Computed values

Within r2SCAN, an O atom (neighbours Ga at 1.81 Å (which has 3 O), Zn at 1.94 Å (4 O), In at 2.13 Å (5 O); 3.21 Å from the defect) at an O vacancy holding two H (charge +1; as H2; the missing O was bonded to 2 In, 1 Ga and 1 Zn; nearest metals Zn at 2.2 Å, Ga at 2.3 Å, In at 2.6 Å, In at 2.6 Å and Ga at 3.2 Å) in InGaZnO4 (amorphous, low density, 4.75 g/cm³) (remark: not checked against measurements; a learned potential made the glass; this form is never the stable one in HSE06) is found to have a one-third of the trace of the ¹⁷O hyperfine tensor of -28.8 MHz, a smallest-magnitude principal value of the ¹⁷O hyperfine tensor of -20.1 MHz, a ¹⁷O hyperfine tensor eigenvalue of second-largest magnitude of -20.3 MHz and a largest-magnitude principal value of the ¹⁷O hyperfine tensor of -46.2 MHz.